DFT results

We ran DFT (PBEsol) on cubic Y2PtAu intermetallic [Fm-3m, #225] and found that its atomic volume is 21.4 Å³/atom.
We ran r2SCAN meta-GGA on rhombohedral NaReN2 (sodium rhenium nitride) [R3m, #160] and found that its theoretical band gap Eg is 0.34 eV.